First-principles data

According to HSE06 at r2SCAN's lattice, the Si–Zr complex (Si_Hf–Zr_Hf) in HfO2 (space group Pca21) (charge state -1, C1 symmetry) has an average Si–O bond length over 3 bonds to the defect Si of 1.687 Å.